First-principles data

ZrMoN2 [R-3m, rhombohedral] by DFT-PBE -> density of states within about 0.2 eV of the Fermi level 0.528 states/eV per atom, mean Fermi velocity 4.832 10⁵ m/s
La2FeAlO6 [P4/mmm, tetragonal] by DFT-PBE -> density of states within about 0.2 eV of the Fermi level 0.258 states/eV per atom, spin polarisation near the Fermi level -57.64 %
ScGe2InTe5 [P3m1, trigonal], at 1 GPa by optB88-vdW -> density of states within about 0.2 eV of the Fermi level 0.412 states/eV per atom
TaWS2Se2 [P3m1, trigonal] by r2SCAN+D3(BJ) -> density of states within about 0.2 eV of the Fermi level 0.402 states/eV per atom
OsNi2Si [Fm-3m], on the lattice of FeNi2Si by DFT-PBEsol -> density of states within about 0.2 eV of the Fermi level 0.921 states/eV per atom, mean Fermi velocity 2.235 10⁵ m/s, largest spin moment on one atom 0.000 μB
LaAu [Cmcm, orthorhombic], +2.25% shear strain between [100] and [001] by DFT-PBEsol -> density of states within about 0.2 eV of the Fermi level 0.727 states/eV per atom, mean Fermi velocity 4.352 10⁵ m/s, energy relative to the unstrained cell 1.131 meV/atom, shear stress 0.638 GPa
ordered W0.5Mo0.5C [P6_3/mmc, hexagonal], +0.75% biaxial strain in the (0001) plane by DFT (LDA) -> density of states within about 0.2 eV of the Fermi level 0.302 states/eV per atom
CoNiSi4 [P4/mmm, tetragonal], -3% biaxial strain in the (001) plane by DFT-PBEsol -> density of states within about 0.2 eV of the Fermi level 0.180 states/eV per atom, energy relative to the unstrained cell 16.39 meV/atom, mean in-plane stress, positive in tension -6.944 GPa
NaAg4P2 [R-3m] by r2SCAN+rVV10 -> density of states within about 0.2 eV of the Fermi level 0.252 states/eV per atom
CdSnSb2 [R3m, rhombohedral], -4.5% biaxial strain in the (0001) plane by DFT-PBEsol -> density of states within about 0.2 eV of the Fermi level 0.244 states/eV per atom, mean Fermi velocity 5.767 10⁵ m/s, energy relative to the unstrained cell 37.32 meV/atom, mean in-plane stress, positive in tension -3.805 GPa
Ni2Al [P-3m1, trigonal] by DFT-PBEsol -> density of states within about 0.2 eV of the Fermi level 0.563 states/eV per atom
HfTaCN [P4/mmm, tetragonal] by DFT-PBEsol -> density of states within about 0.2 eV of the Fermi level 0.313 states/eV per atom, mean Fermi velocity 9.087 10⁵ m/s, Drude plasma energy (mean over directions) 8.005 eV, Drude plasma energy (in the basal plane) 7.964 eV, Drude plasma energy (along c) 8.088 eV, resistivity times mean free path, ρλ (mean over directions) 7.332 10⁻¹⁶ Ω m²
Ta [Im-3m] by rSCAN -> density of states within about 0.2 eV of the Fermi level 1.261 states/eV per atom, mean Fermi velocity 6.178 10⁵ m/s, shear modulus (Hill average) 63.21 GPa, Young's modulus (Hill average) 171.8 GPa, elastic constant C11 271.1 GPa, elastic constant C12 168.5 GPa; vs expt.: shear modulus 70 GPa, Young's modulus 186 GPa (wire), C11 267 GPa (single crystal, 300 K), C12 154.5 GPa (bcc, 298 K)
ordered Sn0.4Ge0.2Si0.4 [R3m, rhombohedral], +1% biaxial strain in the (0001) plane by DFT-PBEsol -> density of states within about 0.2 eV of the Fermi level 0.041 states/eV per atom, energy relative to the unstrained cell 2.123 meV/atom, mean in-plane stress, positive in tension 1.356 GPa
Co3Sn2Te2 [R-3m] by DFT-r2SCAN -> density of states within about 0.2 eV of the Fermi level 0.680 states/eV per atom
Pd5NiGe3 [Amm2, orthorhombic], -2.4% biaxial strain in the (001) plane by BLYP -> density of states within about 0.2 eV of the Fermi level 0.234 states/eV per atom
BiRuO3 [R3c] by DFT-PBE -> density of states within about 0.2 eV of the Fermi level 0.685 states/eV per atom
TaWSe4, sheet by DFT-PBEsol -> density of states within about 0.2 eV of the Fermi level 0.544 states/eV per atom
AlB2 [P6/mmm, hexagonal], +1.5% biaxial strain in the (10-10) plane by DFT-PBE -> density of states within about 0.2 eV of the Fermi level 0.128 states/eV per atom
delta-TiH2, -1.2% uniaxial strain along [111] by DFT-r2SCAN -> density of states within about 0.2 eV of the Fermi level 0.521 states/eV per atom, mean Fermi velocity 2.059 10⁵ m/s, energy relative to the unstrained cell -0.778 meV/atom, uniaxial stress, positive in tension 1.596 GPa
CaSnO2S [P4/mmm, tetragonal] by revPBE (remark: doubtful) -> density of states within about 0.2 eV of the Fermi level 0.051 states/eV per atom
Co2InSb [P2_1, monoclinic] by DFT-r2SCAN (remark: doubtful: the average over energy may be far from the value at the Fermi level itself, and can even change the other way) -> density of states within about 0.2 eV of the Fermi level 0.550 states/eV per atom
α-WSi2 by DFT-PBEsol -> density of states within about 0.2 eV of the Fermi level 0.084 states/eV per atom, energy relative to the P6222 structure -67.96 meV/atom
WMoN2 [P63/mmc] by DFT (LDA) -> density of states within about 0.2 eV of the Fermi level 0.362 states/eV per atom